{"formula": "Hf₂TiRh₃", "sg": "P4/mmm", "xc": "PET-MAD-S 1.6 (machine-learned potential)", "remark": "without LO-TO splitting", "maximum zone-center phonon frequency (no LO-TO splitting) [1/cm]": 230}